DFT results

Formula, Case, Functional, Remark, Result
a-HfO2 (6.7 OH/nm²) bearing O-MoH(C5H5)2* formed by O-H* + Cp2MoH2 → O-MoH(C5H5)2* + H2, "H2 adsorbed, 1.19 nm² slab cell, gas phase at 10 Pa", transition-state theory on rev-vdW-DF2//r2SCAN+rVV10, not checked against measurements; one patch of a glass that a learned potential made; the reference surface relaxed to a lower form, "base-10 logarithm of the equilibrium fractional coverage of the intact adsorbate at 250 °C, without reactions -7.9"
clean TiN(100) surface, "reaction C5HF6O2* + H2 → Hhfac + H* at a full inhibitor layer of hexafluoroacetylacetone (enol) (bound by Hhfac → C5HO2F6* + ½ H2; 2.8 per nm²), 1.78 nm² supercell", rev-vdW-DF2//r2SCAN+rVV10, r2SCAN+rVV10 missed its lab check on layers' densities and losses; its electronic state is in doubt; other bonds change too, "reaction energy including product desorption, relative to the separated reactants 2.21 eV"
non-crystalline SiO2 with 4.1 surface OH groups per square nanometer, "reaction Co(CO)3(NO) → Co(CO)2(NO)* + CO, 1.45 nm² supercell", r2SCAN+rVV10, this method missed its lab check on barriers; one patch of a glass that a learned potential made; the slab has a lower form, transition-state energy relative to the adsorbed state 1.59 eV; apparent barrier (transition state vs. separated reactants) 0.89 eV